* rutile titanium dioxide (P4_2/mnm), W dopant on a Ti site, charge +1, spin 1/2, about D2h symmetry, nucleus: W with 6 O at 1.91 to 1.98 Å, part of the defect and with the most spin: PBEsol on HSE06 geometries (remark: transition-metal guests' couplings missed their lab check; the orbital term is left out, and may be large; the isotropic part lacks core polarization) axial hyperfine parameter b for ¹⁸³W (with A∥ = a + 2b) -17.6 MHz
* monoclinic IGZO (InGaZnO4) (P2/m), defect pair of a Ga vacancy and a W dopant on an In site, Ga and Zn ordered in rows, charge +1, spin 1/2, on the In site with 6 O at a mean 2.19 Å, about C1 symmetry, nucleus: W with 7 O at 1.79 to 2.41 Å, part of the defect, 4.52 Å from the atom with the most spin: r²SCAN on HSE06 geometries (remark: transition-metal guests' couplings missed their lab check; not fully relaxed; the isotropic part lacks core polarization; in a test radical the isotropic part was over 25% off the all-electron value) axial hyperfine parameter b for ¹⁸³W (with A∥ = a + 2b) -0.03 MHz
* 4H-silicon carbide, W dopant on a Si site, 4H polytype, charge 0, spin 1, on the quasi-cubic site of Si, about C3v symmetry, nucleus: W with 4 C at 2.02 to 2.07 Å, part of the defect and with the most spin: r²SCAN on HSE06 geometries (remark: transition-metal guests' couplings missed their lab check; the orbital term is left out, and may be large; the isotropic part lacks core polarization; in a test radical the isotropic part was over 25% off the all-electron value) axial hyperfine parameter b for ¹⁸³W (with A∥ = a + 2b) 3.69 MHz
* monoclinic HfO2 (P21/c), interstitial W, charge +1, spin 1/2, about C1 symmetry, nucleus: W with 6 O at 2.09 to 2.21 Å and 4 Hf at 2.59 to 2.84 Å, part of the defect and with the most spin: r²SCAN on HSE06 geometries (remark: transition-metal guests' couplings missed their lab check; the orbital term is left out, and may be large; the isotropic part lacks core polarization; in a test radical the isotropic part was over 25% off the all-electron value) axial hyperfine parameter b for ¹⁸³W (with A∥ = a + 2b) 8.59 MHz